crystal, space group, system, functional, remark, top optical phonon [cm⁻¹]
Hf2ZrVSi4, #25, -, PET-MAD-S 1.6 (machine-learned potential), without LO-TO splitting, 382
LuYNi4Si4, #12, -, SevenNet-l3i5 (machine-learned potential), without LO-TO splitting, 409
B2 CoGa, -, -, PET-OMat-S (machine-learned potential), without LO-TO splitting, 227
Li2AgIn, Fm-3m, -, PET-OMAD-S (machine-learned potential), without LO-TO splitting, 373
ordered Ta0.5Nb0.5Mo, #47, -, GGA-PBEsol, without LO-TO splitting, 257
Ni3Co3Sn2, Pmm2, -, PET-OMat-S (machine-learned potential), without LO-TO splitting, 253
HfZrTa2O8, Pmmm, -, MACE-MPA-0 (machine-learned potential), without LO-TO splitting, 662
CdTeMoO6, #113, +1.2% biaxial strain in the (001) plane, PBE+D3(BJ), without LO-TO splitting, 930
YAlO3, #140, -, GGA-PBE, without LO-TO splitting, 766
B1 LaAs, -, -, rSCAN, without LO-TO splitting, 122
Ta2ZnSn, #47, +0.8% biaxial strain in the (001) plane, GGA-PBE, without LO-TO splitting, 186
InAlS3, #155, -, DFT-LDA, without LO-TO splitting, 379